Simulation summary

Within AM05, Mn4FeRu3Ni4Al4 (P-43m, no. 215) is found to have a net magnetic moment μ of 1.00 μB per atom. Within BLYP, La2FeCoO6 (R-3) (-0.75% uniaxial strain along [0001]) is found to have a net magnetic moment μ of 0.50 μB per atom. Within MS1, ReCo3 (P63/mmc) (on the lattice of ReIr3) is found to have a net magnetic moment μ of 1.36 μB per atom. VNiSi3 (Cmmm, no. 65) was studied in r2SCAN+rVV10, where its net magnetic moment μ equals 0.37 μB per atom. Within TM, Tl2MnF6 (P-3m1, no. 164) is found to have a net magnetic moment μ of 0.33 μB per atom. Within rSCAN, Pt5NiP (P4/mmm, no. 123) is found to have a net magnetic moment μ of 0.00 μB per atom. FePd4Au (Pmmm, no. 47) (90-degree spiral spin configuration) was studied in PBEsol, where its net magnetic moment μ equals 0.00 μB per atom. Within PBEsol, W6Fe7 (R-3m) (remark: doubtful) is found to have a net magnetic moment μ of 0.29 μB per atom.